Calculated properties

1. CrFeNi8 (#83), (1,1) superlattice: DFT (r2SCAN) energy of formation 0.01 eV/atom